First-principles data

LAK on r2SCAN geometries run on amorphous InGaZnO4 (cooled at 270 K/ps), In atom (bonded to 5 O; 3.66 Å from the defect) at an O vacancy (charge 0; the missing O was bonded to 1 In and 2 Ga; nearest metals Ga at 1.4 Å, Ga at 1.5 Å, In at 2.3 Å, In at 3.3 Å and In at 3.7 Å) (remark: such values missed their lab check, which had only other elements; a learned potential made the glass; includes a lasting rearrangement of the glass) finished: quadrupole coupling C_Q of ¹¹⁵In = 225 MHz
transition-state theory on optB88-vdW//r2SCAN+rVV10 run on clean tungsten (110) surface, (cyclopentadienyl)tris(dimethylamido)hafnium adsorbed on a full inhibitor layer of butylamine (bound by BuNH2 → C4H10N* + ½ H2; 6.1 per nm²), less one molecule per cell,, 1.48 nm² periodic slab model (remark: not checked against measurements; with estimated vibrations) finished: log10 of the rate constant of molecular desorption in s⁻¹ (150 °C) = 9.1, log10 of the rate constant of molecular desorption in s⁻¹ (250 °C) = 11.0, log10 of the rate constant of molecular desorption in s⁻¹ (350 °C) = 12.3